bare β-Si3N4(0001), reaction SiH2(NEt2)2 → SiH2(NEt2)* + NEt2* (dissociative adsorption), lateral cell size 1.50 nm² by rev-vdW-DF2//r2SCAN+rVV10 (remark: not checked against measurements; that state lies past the path's highest saddle) -> energy of adsorption of the unreacted species (exothermic taken as negative) -4.22 eV
AlN (P63mc), ordered alloy with Y substituting for 1 of 6 Al atoms, B4 parent lattice, cell formula Al5YN6, cell symmetry P31m, total charge 0 by DFT (r2SCAN) (remark: good to about 1 Å³) -> volume difference from the pure host crystal per yttrium atom 12.6 Å^3
ZnS (P63mc), wurtzite, uniaxial tension along [2-1-10], all other stress components relaxed by DFT (r2SCAN) -> true axial stress σt under 15% tensile strain 9.96 GPa, true axial stress σt under 17.5% tensile strain 10.7 GPa, true axial stress σt under 20% tensile strain 11.2 GPa, true axial stress σt under 22.5% tensile strain 11.5 GPa, true axial stress σt under 25% tensile strain 11.7 GPa, true axial stress σt under 27.5% tensile strain 11.6 GPa
α-cristobalite SiO2(101) surface with 4.9 single silanol groups/nm², reaction O-Zr(MeCp)2(OMe)* + NH3 → O-Zr(MeCp)2(NH2)* + MeOH (co-reactant's ligand exchange; following O-H* + Zr(MeCp)2Me(OMe) → O-Zr(MeCp)2(OMe)* + CH4; the grafted Zr is bonded to one O of the surface), lateral cell size 1.63 nm² by transition-state theory on rev-vdW-DF2//r2SCAN+rVV10 (remark: r2SCAN+rVV10 missed its lab check on barriers; the products lie above the transition state) -> log10(k/s⁻¹) from the adsorbed state at 300 °C 6.5, log10(k/s⁻¹) from the adsorbed state at 400 °C 7.4
a-In–Ga–Zn–O with cation ratio In:Ga:Zn = 2:1:2, O atom (bonded to 2 In and 1 Ga; 3.10 Å from the defect) at an O vacancy holding two H (charge +2; as one H on metal and a hydroxyl; the missing O was bonded to 1 In, 1 Ga and 1 Zn; nearest metals Ga at 1.7 Å, In at 2.3 Å, Zn at 2.4 Å, In at 3.3 Å and Zn at 3.4 Å) by DFT (r2SCAN) (remark: such values missed their lab check; a learned potential made the glass) -> ¹⁷O quadrupole coupling C_Q (eQV_zz/h) 5.16 MHz, ηQ 0.29
adsorbed SiBr3N(CH3)2 splitting into adsorbed N(CH3)2 and SiBr3 on tetragonal MoSi2(110) with Mo/Si termination by harmonic transition-state theory on optB88-vdW//rev-vdW-DF2 (remark: the same calculation in rev-vdW-DF2 missed its lab check on barriers; an adsorbate has partly split; only an estimate, as no saddle converged) -> decadic logarithm of the forward rate coefficient in s⁻¹ at 200 °C 2.9, decadic logarithm of the forward rate coefficient in s⁻¹ at 300 °C 4.7, decadic logarithm of the forward rate coefficient in s⁻¹ at 400 °C 5.9
the reaction MoOCl4* → MoCl4* + O* on Mo(321) precovered with 10.8 NH per nm², 1.11 nm² cell by harmonic transition-state theory on rev-vdW-DF2 (remark: this method missed its lab check on clean surfaces' barriers; the layer rearranges into a higher form than its reference, and a lower one may exist; a pose with a barely broken bond is lower; an adsorbed state may be short-lived; only an estimate, as no saddle converged; may be too fast, as any rise to the separated fragments isn't counted) -> decadic logarithm of the forward rate coefficient in s⁻¹ at 200 °C 5.8, decadic logarithm of the forward rate coefficient in s⁻¹ at 300 °C 7.0, decadic logarithm of the forward rate coefficient in s⁻¹ at 400 °C 7.8
regular Al-O bond near the interface of Al2O3 on 4H-SiC(0001), 1.3 Å into the amorphous Al2O3 from interface 1, the Si face, (0001), of 4H-SiC against Al2O3, total charge 0, reaction: among the atoms of Al-O + HF, a step that breaks O-H and forms O-H by RPBE (remark: one path at one site in one model; a more direct path may be much lower; not checked against measurements) -> transition-state energy, ETS, with the bare neutral site and HF in the gas phase as the energy zero 1.06 eV
the aqueous cleavage of the Si-N bond of Si(NH2)2F-N(SiH3)2 (a cluster model of silicon nitride) by H2PO4⁻, 3 further explicit waters, etchant at 1 mol/L, associative path by LC-ωPBE-D3(BJ)/SMD//B3LYP-D4 (remark: this method missed its lab check) -> ΔG of the reactant complex vs. separated reactants (25 °C) 18.9 kJ/mol, G_rel of the Si–O bond-forming, H-transfer transition state TS1 (25 °C, zero at separated reactants) 28.0 kJ/mol, free-energy difference at 25 °C (first intermediate, an adduct, minus separated reactants) -19.3 kJ/mol, ΔG of TS2 vs. separated reactants (H transfer, 25 °C) -8.4 kJ/mol, ΔG of the second intermediate vs. separated reactants (adduct, 25 °C) -25.0 kJ/mol, ΔG‡ of TS3 for Si–O formation with H transfer at 25 °C, measured from the separated reactants -6.8 kJ/mol
a-InGaO (In:Ga = 2:1), Ga atom (bonded to 4 O; 3.12 Å from the defect) at an O vacancy holding one H (charge -1; as H on metal; the missing O was bonded to 2 In and 1 Ga; nearest metals Ga at 1.6 Å, In at 1.9 Å, In at 2.4 Å, In at 3.1 Å and Ga at 3.1 Å) by DFT (r2SCAN) (remark: such values missed their lab check; a learned potential made the glass; metals trap two of the electrons, and in HSE06 such forms are almost never as stable as charge +1) -> ⁷¹Ga QCC (C_Q) -16.7 MHz, ηQ 0.67
a-InZnO (In:Zn = 2:1), O atom (bonded to 2 In and 1 Zn at 1.86 to 2.09 Å), pristine, quenched model 6 by LAK on r2SCAN geometries (remark: such values missed their lab check; a learned potential made the glass) -> ¹⁷O quadrupole coupling C_Q (eQV_zz/h) 3.63 MHz
elementary step (CH3)2NNH2* → N(CH3)2* + NH2* over Rh(111) at a (Cp) precoverage of 1.9 per nm², lateral cell area: 1.57 nm² by r2SCAN+rVV10//rev-vdW-DF2 (remark: the same calculation in rev-vdW-DF2 missed its lab check on clean surfaces' barriers; the slab's lower magnetic state isn't used; the clean surface's cell may differ in width) -> transition-state energy relative to that on the clean surface, both referenced to the gas phase 0.39 eV
AlHF* → AlH* + F* on Al/Ru-terminated RuAl(110) by r2SCAN+rVV10//rev-vdW-DF2 (remark: the same calculation in rev-vdW-DF2 missed its lab check; the slab's lower magnetic state isn't used; the top lies below the separated reactants or products) -> forward barrier Ea,fwd, referenced to the adsorbed reactant 1.43 eV
diffusion of the pair of substitutional Cl and a vacancy on Si sites along the coincidence interface of Si-terminated NiSi2(111) with Ti-terminated TiN(111), coincidence-site match of 7:12 surface cells, θ = 10.9°, TiN strain -2.8%, -2.8% by RPBE (remark: the same calculation in r2SCAN missed its lab check; an idealized interface) -> E_segr vs the same defect in bulk NiSi2 (<0 = bound) -1.03 eV
nonpolar orthorhombic Pbcn ZrO2 co-doped with 6.25% La on the cation sublattice and 3.12% Cl on the anion sublattice, σ = 0, single SQS configuration, Zr30La2O62Cl2 by HSE06 on r2SCAN+rVV10 geometries (remark: not checked against measurements) -> calculated VBM–CBM gap (counting any defect levels) 5.61 eV
bare iridium (111) substrate, band of the umbrella of CH3 bonded to N (mixed with the antisymmetric deformation of CH3 bonded to N; 3 modes per cell) at the reacting site before the step NMe2* + H* → HNMe2 (earlier: HNMe2 dissociates at a bond to H), A_cell = 1.0 nm² by rev-vdW-DF2 (remark: not checked against measurements) -> infrared intensity I⊥ (per cell, field perpendicular to the surface plane) 1.7 km/mol
gas-phase proton-transfer reaction WOFI3 + HI → WOI4 + HF by PBE0-D3(BJ)//ωB97X-D3(BJ) (remark: the same calculation in ωB97M-V missed its lab check on transition metals' reaction enthalpies) -> 298 K reaction enthalpy 13.4 kJ/mol
gas-phase proton-transfer reaction AlH(CH3)Cl + H2 → AlH2Cl + CH4 by transition-state theory with Eckart tunneling on PBE0-D3(BJ)//ωB97X-D3(BJ) (remark: the same calculation in ωB97M-V missed its lab check on rates) -> decadic logarithm of the reaction rate constant in cm³ per molecule per second at 100 °C in the high-pressure limit -26.9, decadic logarithm of the reaction rate constant in cm³ per molecule per second at 200 °C in the high-pressure limit -23.9, decadic logarithm of the reaction rate constant in cm³ per molecule per second at 300 °C in the high-pressure limit -21.9, decadic logarithm of the reaction rate constant in cm³ per molecule per second at 400 °C in the high-pressure limit -20.5
B1 MgO, Co_Mg, charge 0, spin 3/2, about D2h symmetry, nucleus: Co with 6 O at 2.12 to 2.13 Å, part of the defect and with the most spin by DD-PBE0 on HSE06 geometries -> local spin population from Voronoi analysis 2.752 electrons
C-type La2O3, Ta_i by r2SCAN with HSE06 band edges (remark: a lower state may be missing; spin-orbit coupling matters here, and is left out; less sure for a partly filled d or f shell; r2SCAN misplaces the host's 4f levels; an unsure finite-size correction; a charge may not be stable; the host's gap may be too narrow) -> (5+/4+) level relative to the valence band maximum 3.11 eV, (5+/4+) level's depth below the conduction band minimum 1.82 eV, (4+/3+) level relative to the valence band maximum 3.23 eV, (4+/3+) level's depth below the conduction band minimum 1.69 eV
the aqueous cleavage of the Si-B bond of SiH2(OH)-BH3⁻ (a cluster model of boron-doped silicon) by NH2O⁻, 3 further explicit waters, etchant at 1 mol/L, direct path with no adduct by DLPNO-CCSD(T)/CBS//B3LYP-D4 plus ωB97M-V/SMD solvation (remark: this method missed its lab check; continuum solvation is poor at so high a charge) -> ΔG of the reactant complex vs. separated reactants (25 °C) 15.0 kJ/mol, Gibbs free energy of the first transition state (H transfer) relative to the separated reactants at 25 °C 128.4 kJ/mol, free energy of the intermediate before bond cleavage with respect to the isolated reactants at 25 °C 65.8 kJ/mol, second-transition-state Gibbs free energy relative to the reactant asymptote, Si-O forms and Si-B breaks, 25 °C 72.1 kJ/mol, Gibbs energy ΔG of the post-reactive complex relative to the reactants at infinite separation (25 °C) -92.8 kJ/mol
organosilicate glass (SiCOH) with 25% of its bridges as Si-CH2-Si (Si32C16O48H32 model), reaction Si-O + H2S → Si-SH + H-O of one molecule with one Si-O bond, with the unreacted molecule near a typical 1.63 Å bond between the Si to be attacked (4 O neighbors) and the leaving O (2 Si neighbors, bond angle 144°) by r2SCAN+rVV10 (remark: the glass is a bond-switching model) -> atoms-in-molecules (AIM) charge on the Si undergoing attack 3.28 e, net Bader charge on the departing O -1.64 e, AIM charge on the sulfur atom from the reactant molecule 0.02 e, Bader charge q(H) of the transferred atom -0.01 e
Ru(10-10) slab, initially bare, with Br surface coverage of 8.7 atoms per square nanometre, reaction Br(g) → Br(surface), A = 0.92 nm² per surface cell by r2SCAN+rVV10 (remark: this method missed its lab check; r2SCAN+rVV10's magnetism here may be an artefact) -> average reaction energy from zero to this coverage -3.56 eV
gaseous InCl(NMe2)2, name: chlorobis(dimethylamido)indium by binary-encounter-Bethe (BEB) theory on G0W0 levels//ωB97X-D3(BJ) (remark: not checked against measurements) -> total ionization cross section at an incident electron energy of 10 eV 0.529 Å², total ionization cross section at an incident electron energy of 12 eV 1.48 Å², total ionization cross section at an incident electron energy of 15 eV 4.01 Å², total ionization cross section at an incident electron energy of 20 eV 9.41 Å², total ionization cross section at an incident electron energy of 30 eV 17.1 Å², total ionization cross section at an incident electron energy of 50 eV 23.6 Å²